compound; symmetry; case; functional; a-axis lattice constant [Å]; c-axis lattice parameter [Å]; mass per unit volume [g/cm3]; average nearest-neighbor distance [Å]; minimum first-shell distance around S [Å]; longest S–X distance (X = first-shell neighbor) [Å]
Cd3MgS2Se2; R3m; +2% biaxial strain in the (0001) plane; hybrid DFT (HSE06); 3.977; 37.64; 5.639; 2.758; 2.685; 2.781